{"compound": "Sc2ZrN2", "space_group": "R-3m", "method": "DFT-r2SCAN", "electrons per atom (filled shells, Sc 3d)": 1.7, "band centre from the Fermi level (filled shells, Sc 3d) [eV]": -2.57, "electrons per atom (filled shells, Zr 4d)": 2.5, "band centre from the Fermi level (filled shells, Zr 4d) [eV]": -3.91, "electrons per atom (filled shells, N 2p)": 4.2, "band centre from the Fermi level (filled shells, N 2p) [eV]": -4.92}
{"compound": "Sn2SbSe", "space_group": "P4mm", "method": "r2SCAN+rVV10", "permittivity at 633 nm (ε1)": -15, "permittivity at 633 nm (ε2)": 32}
{"compound": "Ce3TaO6Br3", "space_group": "P63/m", "method": "r2SCAN+U", "volume [Å³ per atom]": 16.8}
{"compound": "CrNiSb2", "space_group": "P-3m1", "method": "DFT-r2SCAN", "largest spin moment within a sphere [μB]": 3.46}